(010)-oriented Ti3O surface [No. 65] by DFT (r2SCAN) → work function 3.99 eV
(111)-oriented MnNi3Al4 surface [No. 123] by DFT (r2SCAN) → work function 4.53 eV
(112)-oriented TiNiRh2 surface [No. 131], no spin by DFT (r2SCAN) → work function 4.78 eV
(100)-oriented Mg5Mo6O15 surface [No. 119] by DFT (r2SCAN) → work function 3.06 eV
(110)-oriented Hf5BN4 surface [No. 87] by DFT (r2SCAN) → work function 2.34 eV
Ti2Mo5Bi2 [I4/mmm], (001) surface by rev-vdW-DF2 → work function 4.39 eV
(210)-oriented FeNiAl2 surface [No. 225] by DFT (r2SCAN) → work function 4.33 eV
(10-11)-oriented AgAl3 surface [No. 194] by r2SCAN+rVV10 → work function 4.17 eV